Calculated properties

| Formula | Symmetry | Case | Method | Remark | Result |
|---|---|---|---|---|---|
| ScTiPtGa | P4mm, No. 99 | - | MACE-MPA-0 (machine-learned potential) | - | incompressibility 109 GPa |
| YAg3P | P4mm, No. 99 | - | PBEsol | - | DOS within ~0.2 eV of E_F 0.380 states/eV per atom; G_VRH 34.33 GPa; E_VRH 92.33 GPa; c11 143.8 GPa; c12 91.58 GPa; c13 74.99 GPa |
| Ga3AlBi3N | Pmm2, No. 25 | - | r2SCAN | - | density 7.566 g/cm3; mean nearest-neighbour distance 2.397 Å; unit-cell edge length a 3.342 Å; cell length b 9.386 Å; cell parameter along the c axis 6.136 Å; average Bi-site bond length (4 nearest neighbors) 2.885 Å |
| BiSb3P4Te4 | P1 | - | LDA | - | G_VRH 12.26 GPa; E_VRH 31.00 GPa; Hill-averaged Poisson ratio 0.265 |
| MgPbF6 | Fm-3m, No. 225 | - | r2SCAN | - | static dielectric constant κ 5 |
| MgTiSe3 | R-3, No. 148 | - | PBEsol | - | E_form -1.1 eV per atom |
| ruthenia | P4_2/mnm, No. 136 | - | r2SCAN | doubtful: the average over energy may be far from the value at the Fermi level itself, and can even change the other way | DOS within ~0.2 eV of E_F 0.510 states/eV per atom |
| Sc2TiSiC | P4/mmm | - | rVV10 | - | DOS within ~0.2 eV of E_F 0.683 states/eV per atom |
| stannite-type copper cobalt tin sulphide | - | - | AM05 | not the ground state | DOS within ~0.2 eV of E_F 0.458 states/eV per atom; spin polarization around the Fermi energy -68.19 %; largest local magnetic moment (spin contribution) 2.044 Bohr magnetons |
| Ta2SiC | P6_3/mmc, No. 194 | - | r2SCAN | - | DOS within ~0.2 eV of E_F 0.310 states/eV per atom; G_VRH 122.0 GPa; E_VRH 312.2 GPa; c11 326.6 GPa; c12 155.2 GPa; c13 199.9 GPa |
| HfTeH2 | R3m, No. 160 | - | HISS | without LO-TO splitting | highest-frequency Γ mode without LO–TO splitting 1327 cm⁻¹ |
| rutile vanadium(IV) oxide | - | P = 10 GPa | SevenNet-l3i5 (machine-learned potential) | - | softest optical mode frequency at q = 0 (negative if unstable) 68.42 cm⁻¹ |
| Pb2CGe | R3m, No. 160 | - | mBEEF | - | DOS within ~0.2 eV of E_F 0.225 states/eV per atom |
| Mg3SnO | Pm-3m | - | r2SCAN | - | density 4.200 g/cm3; mean nearest-neighbour distance 2.353 Å; unit-cell edge length a 4.346 Å; average Mg-site bond length (2 nearest neighbors) 2.173 Å |
| InAl2B2N5 | Imm2, No. 44 | uniaxial [001] strain of -1.5% | HSE06 | - | unit-cell edge length a 2.920 Å; cell length b 14.45 Å; cell parameter along the c axis 4.301 Å; density 4.768 g/cm3; mean nearest-neighbour distance 1.709 Å; minimum first-shell coordination distance d_min of N 1.572 Å |
| SrB2SiO6 | R-3, No. 148 | lattice parameters set to CaB2SiO6 values | HSE06 | - | mean nearest-neighbour distance 1.506 Å; average Sr-site bond length (6 nearest neighbors) 2.448 Å |